When the reaction Si-CH3 + CH3OH → Si-OCH3 + CH4 of one molecule with one Si-CH3 bond in hydrogenated amorphous silicon-carbon alloy (a-SiC:H) with 42 at.% H (model composition Si40C44H60) (at one 1.89 Å bond picked as typical, with the attacked Si bonded to 4 C, and the leaving C to 3 H and 1 Si at angles of 111°, 111° and 112° to the bond, with the molecule beside it, before it reacts) is calculated with r²SCAN+rVV10 (remark: the glass is a bond-switching model), the net Bader charge of the silicon atom under attack is 2.73 e, the q_Bader(leaving C) is -0.77 e, the Bader charge on the O atom of the molecule is -1.18 e and the AIM charge on the hydrogen atom being transferred is 0.60 e.
When C2H5(ads) on N(CH3)2-precovered Mo(110) with a N(CH3)2 areal density of 4.5 × 10^14 cm⁻² (1.12 nm² cell) is calculated with RPBE//rev-vdW-DF2 (remark: the same calculation in rev-vdW-DF2 missed its lab check on clean surfaces; the layer rearranges into a higher form than its reference, and a lower one may exist), the formation energy relative to CH4(g) and H2(g) is 2.52 eV and the change in E_ads with respect to the pristine surface (positive = less strongly bound) is 1.20 eV.
When the aqueous cleavage, by acid hydrolysis with H3O⁺, of the Y-O bond of Y(OH)2(H2O)-OSi(OH)3 in a cluster model of yttrium silicate (3 further explicit waters, etchant at 1 mol/L, hydrolysis) is calculated with ωB97M-V/SMD//B3LYP-D4 (remark: this method missed its lab check; the change with temperature is unreliable; the metal has fewer neighbors than in many solids, so may react far more easily than its film; the metal may hold too few waters; ωB97M-V's barriers on metals are below measured ones; forms with a further bridge, which can be much lower, were left out), the overall free-energy barrier ΔG‡ (80 °C, largest climb from the reactants or any earlier minimum) is 53.3 kJ/mol, the per-bond log10 TST rate (rate in s⁻¹) for 1 M etchant at T = 80 °C is 5.0, the overall free-energy barrier ΔG‡ (160 °C, largest climb from the reactants or any earlier minimum) is 55.6 kJ/mol and the per-bond log10 TST rate (rate in s⁻¹) for 1 M etchant at T = 160 °C is 6.2.
When RP-structured Ba4Zr3O10 ((001) film at +2% biaxial strain, space group Cmce) is calculated with r²SCAN+rVV10 (remark: not checked against measurements), the ECN of Zr is 6, the max. Zr displacement from ideal site is 0.06 Å and the max. O displacement from ideal site is 0.10 Å.
When an O atom (bonded to 1 In and 3 Zn; 2.99 Å from the defect) at an O vacancy holding two H (charge 0; as two H on metals; the missing O was bonded to 2 In and 1 Zn; nearest metals Zn at 1.8 Å, In at 1.9 Å, In at 2.4 Å, In at 3.1 Å and Zn at 3.6 Å) in amorphous In-Zn oxide (In:Zn = 1:2) is calculated with LAK on r²SCAN geometries (remark: such values missed their lab check; a learned potential made the glass), the nuclear quadrupole coupling constant C_Q of ¹⁷O is 2.68 MHz.
When the Sr_Hf-Li_i associate in monoclinic hafnium(IV) oxide [P21/c, No. 14] (charge 0, spin 1/2, about C1 symmetry, nucleus: Hf with 7 O at 2.02 to 2.70 Å and 1 Li at 2.57 Å, 2.7 Å from the atom with the most spin) is calculated with r²SCAN on HSE06 geometries (remark: this charge is never the stable one; the isotropic part lacks core polarization), the ¹⁷⁷Hf isotropic hyperfine parameter a_iso is -14.0 MHz and the ¹⁷⁷Hf anisotropic hyperfine parameter b (A∥ = a + 2b) is -0.30 MHz.
When the product complex of the gas-phase protolysis HfH2F2 + H2 → HfH3F + HF (singlet) is calculated with PW6B95-D3(BJ)//ωB97X-D3(BJ) (remark: not checked against measurements), the enthalpy minus the summed enthalpies of the isolated reactants, all at 298 K is 206.6 kJ/mol.
When the protonolysis reaction Ti(OH)Cl3(g) + H2O(g) → Ti(OH)2Cl2(g) + HCl(g) is calculated with ωB97M-V//ωB97X-D3(BJ), the transmission coefficient κ (Eckart tunneling, highest TS, 100 °C) is 1.6, the transmission coefficient κ (Eckart tunneling, highest TS, 200 °C) is 1.3, the transmission coefficient κ (Eckart tunneling, highest TS, 300 °C) is 1.2 and the transmission coefficient κ (Eckart tunneling, highest TS, 400 °C) is 1.2.
We ran HSE on oxygen interstitial near the heterointerface of an amorphous Al2O3 film on amorphous In3GaZn2O8 (6.2 Å into the amorphous In3GaZn2O8 from interface 2, bonded to 1 In + 2 O at charge +2, bonded to 2 In + 1 Zn at charge -2, Fermi level at the VBM of amorphous In3GaZn2O8, against O2 molecules) (remark: one site in one model; not checked against measurements) and found that its E_form(q = +1) is -0.44 eV and its E_form(q = 0) is 0.59 eV.
We ran RPBE on rescaled r²SCAN geometries on an extra Cl atom in amorphous Ta4N (mean over cells, without zero-point energy) (remark: not checked against measurements; a most stable site has a host atom moved to another place, and a lower one may have been missed; a learned potential made the glass) and found that its incorporation energy per atom at the most stable site (Cl2 gas reference) is 0.10 eV.
When gaseous Li(OAc) (name: (acetato)lithium) is calculated with binary-encounter-Bethe (BEB) theory on G0W0 levels//ωB97X-D3(BJ) (remark: not checked against measurements), the incident electron energy at maximum ionization cross section is 82 eV.
We ran GGA-PBEsol on the band of the antisymmetric deformation of CH3 bonded to Si (6 modes per cell) at the reacting site after the step O-H* + SiMe3(NMe2) → O-SiMe3* + HNMe2 on Si0.5Ge0.5(100) with OH at each dimer's Si site and H at its Ge site, arranged on alternate sides of the dimer row (1.2 nm² cell) (remark: one random arrangement of the alloy; the product may have lower forms) and found that its intensity-weighted band center in the harmonic approximation is 1375 cm-1.
When a C atom (bonded to 3 H and C; 2.7 Å above the adsorbate-free surface's top heavy atom) of intact adsorbed GaEt3 on OH- and NH-covered beta-phase Si3N4(0001) (6.0 and 6.0 per nm², respectively) (coverage 0.67 per nm²) is calculated with r²SCAN+rVV10 (remark: the surface is metastable, as it has a lower form), the bond length d(C-H) is 1.09 Å and the bonded C–C distance is 1.53 Å.
We ran r²SCAN+rVV10 on rescaled rev-vdW-DF2 geometries on Hf in place of one Si atom 4.6 Å below the Si/Ti-terminated C54-TiSi2(131) surface (axes a < b < c) (remark: the same calculation in rev-vdW-DF2 missed its lab check on pure metals) and found that its E_f(Hf_Si) with respect to solid Hf and Si is 1.26 eV.
We ran HSE06 ΔSCF on r²SCAN+rVV10 geometries on a C atom (bonded to 2 H and 2 C) of intact adsorbed Si(nPr)Cl3 on (001)-oriented anatase TiO2 after surface hydroxylation (4.7 × 10¹⁴ terminal OH groups/cm²) (coverage 0.78 per nm²) (remark: its lab check passed, but had no case like this; the real surface's full reconstruction is left out) and found that its C 1s binding energy (referenced to the vacuum level of the adsorbate-free surface, calibrated to one measured line) is 289.99 eV.
When Si2Cl6* → SiCl2SiCl3* + Cl* on Si-precovered Co/Si-terminated CoSi(100) (13.7 Si/nm²) (1.17 nm² cell) is calculated with harmonic transition-state theory on rev-vdW-DF2 (remark: this method missed its lab check on clean surfaces' barriers; may be too fast, as any rise to the separated fragments isn't counted), the log10 of the rate constant of the forward reaction in s⁻¹ at 200 °C is 8.2, the log10 of the rate constant of the forward reaction in s⁻¹ at 300 °C is 8.9, the log10 of the rate constant of the forward reaction in s⁻¹ at 400 °C is 9.4 and the log10 of the reaction probability per gas-surface collision at 300 °C is -3.1.
When the N_C-v_Si associate in 3C-carborundum (3C polytype, charge -1, spin 1, about C3v symmetry, nucleus: Si with 4 C at 1.88 to 1.89 Å, 4.66 Å from the atom with the most spin, mean of 6 alike) is calculated with HSE, the net unpaired spin inside the atomic Voronoi polyhedron is 0.004 electrons, the local p-channel spin population (PAW-sphere projection) is 0.002 electrons and the integrated d spin density inside the atomic PAW sphere is 0.001 electrons.
When the Al_Sn-Al_Sn associate in rutile tin(IV) oxide [P42/mnm, No. 136] (charge 0, spin 1, about C1 symmetry, nucleus: O with 2 Al at 2.12 to 2.17 Å and 1 Sn at 2.21 Å, with the most spin) is calculated with DD-PBE0 on HSE06 geometries, the ¹⁷O isotropic hyperfine coupling constant is -26.0 MHz, the A_dip(¹⁷O) (A∥ = A_iso + 2A_dip) is -66.6 MHz, the ¹⁷O NQCC is -13.9 MHz and the net unpaired spin inside the atomic Voronoi polyhedron is 0.918 electrons.
When the N_O-Na_i associate in α-quartz silicon(IV) oxide (charge +1, spin 1/2, about C1 symmetry, nucleus: Na with 5 O at 2.16 to 2.53 Å and 1 N at 2.43 Å, part of the defect, 2.43 Å from the atom with the most spin) is calculated with HSE (remark: the isotropic part lacks core polarization), the A(²³Na) principal component of smallest magnitude is -3.31 MHz, the intermediate-magnitude principal value of the ²³Na hyperfine tensor is -5.22 MHz and the A(²³Na) principal component of largest magnitude is -5.69 MHz.
We ran harmonic transition-state theory on RPBE//rev-vdW-DF2 on the reaction SiHCl3* → SiHCl2* + Cl* on Si-terminated CoSi2(111) precovered with 3.4 (EtCp) per nm² (1.49 nm² cell) (remark: the layer has a lower arrangement that the search missed; the barrier may be too high, as the path starts above the reactants' lowest state; the barrier may be too low, as DFT didn't follow the whole path) and found that its log10(sr) at 300 °C, with sr the reactive sticking coefficient without blocking by the layer is -22.3.
We ran r²SCAN+rVV10 on hexagonal La2O3(0001) + 5.8 HCl/nm² (adsorbed on the bare surface) (1.20 nm² cell) (remark: a rebuilt layer, which a real surface needn't reach) and found that its mean net atomic charge (Bader) of added H with 1 O neighbours is 0.58 e and its d_H-O (avg.), added H bound to 1 O is 0.976 Å.
When the band of the antisymmetric C-H stretch of CH3 bonded to O (2 modes per cell) at the reacting site before the step OMe* + H* → MeOH (earlier: MeOH dissociates at a bond to H) on pristine Rh(111) slab (1.0 nm² cell) is calculated with rev-vdW-DF2 (remark: not checked against measurements), the IR intensity per cell with the field normal to the surface is 0.0 km/mol.
When the reaction 7 Al(CH3CH(CH2)CH3)3(g) + 2 Ni(CH2CHCH2)2(g) → Ni2Al3(s) + 4 Al(CH3CH(CH2)CH3)2(CH2CHCH2)(g) + 13 CH3C(CH2)CH3(g) + 13/2 H2(g) is calculated with CCSD(T) with measured sublimation enthalpies and rev-vdW-DF2's formation energy of the solid, the change in enthalpy on reaction, ΔH, at 298 K is 4.25 eV.
We ran RPBE//rev-vdW-DF2 on the reaction SiH3CH3* → CH3* + SiH3* on Si-terminated tetragonal MoSi2(112) precovered with 19.4 Mo per nm² (1.24 nm² cell) (remark: the clean surface was searched harder than the layer; it binds differently on the clean surface) and found that its transition-state energy relative to that on the clean surface, both referenced to the gas phase is -2.43 eV.
We ran r²SCAN on an O atom (bonded to 2 In, 1 Ga and 1 Zn; 2.65 Å from the defect) at interstitial H (charge -1; as H on metal; nearest metals In at 1.9 Å, In at 2.2 Å, In at 2.7 Å, In at 2.8 Å and Ga at 2.9 Å) in amorphous In-Ga-Zn-O (In:Ga:Zn = 3:2:1) (remark: such values missed their lab check; a learned potential made the glass; usually not the lowest form at this charge; the sign means little, as η is near 1) and found that its nuclear quadrupole coupling constant C_Q of ¹⁷O is 1.41 MHz and its quadrupole asymmetry parameter η is 0.92.
We ran PBEsol ΔSCF on r²SCAN+rVV10 geometries on a C atom (in C2H5Zn; bonded to 2 H, C and Zn) of reacted ZnEt2 (split into C2H5Zn (on O) and C2H5 (on Al)) on pristine surface of amorphous Al2O3 (coverage 0.90 per nm²) (remark: its lab check passed, but had no case like this; one small patch, and a learned potential made the glass; other products may be lower) and found that its C 1s binding energy (referenced to the vacuum level of the adsorbate-free surface, calibrated to one measured line) is 289.47 eV.
We ran PBEsol + Landauer transport on Ni at the Σ11 (332)[1-10] symmetric tilt grain boundary in fcc Cu (substituting for Cu, 0.83 solute atoms per nm²) (remark: the same calculation in r2SCAN missed its lab check on pure metals' clean boundaries; the solute hardly binds there; the solute's site lies off the boundary plane; may not be converged) and found that its ΔγGB (specific resistance change from the clean GB) is 0.013 fΩ m², its specific resistance is 0.195 fΩ m², its mean probability of electron backscattering at the interface is 18.0 % and its areal Landauer conductance is 0.9210 ×10¹⁵ S/m².
When an O vacancy holding one H (charge 0; as H on metal; the missing O was bonded to 2 In and 1 Ga; nearest metals In at 1.7 Å, In at 2.1 Å, Ga at 2.9 Å, Zn at 3.0 Å and Ga at 3.1 Å) in amorphous InGaZnO4 of low density (5.53 g/cm³) is calculated with HSE (remark: not checked against measurements; a learned potential made the glass; it may ionize in a larger cell), the Eq − ½(E_(q−1) + E_(q+1)) (> 0: charge state q never stable) is 0.68 eV.
We ran HSE on V_O with 2 N substituting for 2 adjacent O, near the amorphous SiO2/amorphous InGaZnO4 interface (6.4 Å into the amorphous InGaZnO4 from interface 1) (remark: one site in one model; the glass itself may hold the carrier; the defect moves or rebonds away from this site; an unsure charge correction; this method missed its lab check) and found that its (+6/+5) charge transition level above the a-InGaZnO4 VBM is 2.02 eV.
We ran PBE0-D3(BJ)//ωB97X-D3(BJ) on the gas-phase ion-pair formation e⁻ + WCl5(OtBu) → WCl5⁻ + OtBu⁺ (rearranged) + e⁻ (remark: not checked against measurements) and found that its thermochemical threshold Eth(0 K) is 5.54 eV.
When the reaction Ru(CH2CHCH2)2(cod)* → Ru(cyclo[CCH2CH2CHCHCH2CH2CH])(CH2CHCH2)2* + H* on Ru(0001) precovered with 7.5 CO per nm² (1.59 nm² cell, cod: 1,5-cyclooctadiene) is calculated with harmonic transition-state theory on optB88-vdW//rev-vdW-DF2 (remark: the same calculation in rev-vdW-DF2 missed its lab check on clean surfaces' barriers; the barrier may be too high, as the path starts above the reactants' lowest state; may be too fast, as any rise to the separated fragments isn't counted), the log10 of the rate constant of the forward reaction in s⁻¹ at 200 °C is -4.7, the log10 of the rate constant of the forward reaction in s⁻¹ at 300 °C is -1.6 and the log10 of the rate constant of the forward reaction in s⁻¹ at 400 °C is 0.5.
When one iodine atom captured by a single vacancy in cubic palladium (Pd) [Fm-3m, No. 225] (I next to 12 Pd, including the vacancy's formation, I taken from HI with release of H2) is calculated with r²SCAN+rVV10 on rescaled r²SCAN geometries (remark: not checked against measurements; run without spin, though r2SCAN would give the crystal moments), the solution energy E_sol excluding zero-point energy is 0.37 eV and the E_sol incl. r2SCAN ZPE is 0.38 eV.